Simulation summary

Compound  Space group  System  Theory  Surface energy γ [J m⁻²]
CdCoF$_{4}$(010) slab  Cmmm, orthorhombic  d$_{slab}$ = 13.9 Å  DFT (PBEsol)  0.44